Simulation summary

We ran DFT (PBEsol) on Co2Pd2Ni3 (space group No. 8) and found that its density of states within about 0.2 eV of the Fermi energy is 1.130 states/eV per atom, its spin polarization near the Fermi level is -75.73 %, its G_VRH is 94.82 GPa, its VRH Young's modulus is 248.6 GPa, its maximum local spin moment is 1.887 Bohr magnetons and its Poisson's ratio νH in the Hill approximation is 0.311. When HfTaSi (space group No. 189) is calculated with PET-OMat-S (machine-learned potential), the lowest optical phonon frequency at Γ (imaginary shown as negative) is 94.58 1/cm. When cobalt hexafluorozirconate (CoZrF6) (space group No. 87) is calculated with DFT (r2SCAN), the total magnetic moment per atom is 0.38 Bohr magnetons per atom. We ran DFT (PBEsol) on RbPtO6I (space group No. 149) and found that its atomic volume is 16.5 Å3/atom. When Mn6Ga2C (space group Fm-3m) is calculated with BLYP, the density of states within about 0.2 eV of the Fermi energy is 0.699 states/eV per atom, the spin polarization near the Fermi level is 6.95 % and the maximum local spin moment is 1.896 Bohr magnetons. We ran DFT (PBEsol) on Y2MnFe3Ge4 (space group No. 21) and found that its density of states within about 0.2 eV of the Fermi energy is 0.891 states/eV per atom, its spin polarization near the Fermi level is -50.34 % and its maximum local spin moment is 2.215 Bohr magnetons. We ran MACE-MPA-0 (machine-learned potential) on SrAuO2 (space group No. 65) and found that its bulk modulus B is 86 GPa. We ran DFT (PBEsol) on Nb2Co3Cu (space group No. 166) (+1% (10-10) biaxial strain) and found that its density of states within about 0.2 eV of the Fermi energy is 1.398 states/eV per atom, its strain energy is 3.417 meV/atom and its mean in-plane normal stress in the tension-positive convention is 4.290 GPa. When C3H6N8 (space group No. 2) (P = 3 GPa) is calculated with r2SCAN+D3(BJ)-ATM, the orientationally averaged effective hole mass (harmonic average) is 3.137 m_e. We ran HSE12 on Al4BP5 (space group R3m) and found that its atomic volume is 18.7 Å3/atom. When HfAu2 (space group I4/mmm) (at 6 GPa) is calculated with r2SCAN+SOC, the density of states within about 0.2 eV of the Fermi energy is 0.457 states/eV per atom and the avg. Fermi velocity vF is 3.068 10⁵ m/s. When Zr3Pd4P4 (space group No. 121) is calculated with DFT (r2SCAN), the atomic volume is 17.3 Å3/atom. When Li2YScTe4 (space group No. 2) is calculated with EV93, the orientationally averaged effective hole mass (harmonic average) is 0.331 m_e. We ran HSEsol+SOC on In3Ag2Co2Sb3 (space group P3m1) and found that its atomic volume is 20.4 Å3/atom. When Ni5PbAs (space group No. 123) is calculated with DFT (PBEsol), the lowest optical phonon frequency at Γ (imaginary shown as negative) is 93.27 1/cm. When Mn3Fe7Ni2Pd2 (space group No. 99) is calculated with DFT (PBEsol) (remark: doubtful), the density of states within about 0.4 eV of the Fermi energy is 1.041 states/eV per atom, the spin polarization near the Fermi level is -6.81 % and the maximum local spin moment is 2.718 Bohr magnetons.